Compound & Symmetry & System & Functional & Result \\
\hline
Er-Au compound ErAu5 & F-43m & - & SevenNet-0 (machine-learned potential) & formation energy per atom -0.43 eV per atom \\
Li-Cu-Ni compound Li2CuNi5 & I4/mmm & - & PET-OMat-S (machine-learned potential) & GH 52.53 GPa; Hill Young's modulus EH 138.9 GPa; highest zone-center phonon frequency of the computed cell 470.0 cm^-1; ΔE_mix vs. Pm-3m LiCu3 and Pm-3m LiNi3 12.23 meV atom⁻¹; ν (Hill average) 0.322; longitudinal wave speed cL in a polycrystal 5.316 km/s \\
BeCdSeTe & Pmm2 & +0.5% (100) biaxial strain & HSE06 & min. optical phonon freq. at Γ (imag. as negative) 69.09 cm^-1 \\
MgCdPt2O6 (magnesium cadmium platinum oxide) & R3 & in the MgZnPt2O6 lattice & PBEsol & calculated lowest direct band-gap energy E_dir 1.159 eV \\
rock-salt ZrN & Fm-3m & +1.6% biaxial strain in the (110) plane, other dimensions held & HSE06 & DOS near EF (about ±0.2 eV) 0.294 states/eV per atom; average electron speed at the Fermi level 11.42 10⁵ m/s \\
Mo2TaNbC4 (molybdenum tantalum niobium carbide) & Pmmm & - & PET-OMAD-S (machine-learned potential) & formation energy per atom -0.27 eV per atom \\
Mg-Pt-Ga compound MgPt2Ga & I4/mmm & - & PBEsol & direction-averaged ρλ 12.19 10⁻¹⁶ Ω m²; product of resistivity and electron mean free path in the ab plane 20.38 10⁻¹⁶ Ω m²; ρλ product along [001] 6.762 10⁻¹⁶ Ω m²; ν (Hill average) 0.341; longitudinal wave speed cL in a polycrystal 4.322 km/s; isotropic aggregate VS 2.126 km/s \\
RbLi2YCl6 & R-3 & - & MACE-MPA-0+D3(BJ) (machine-learned potential) & volume per atom 28.5 Å^3/atom \\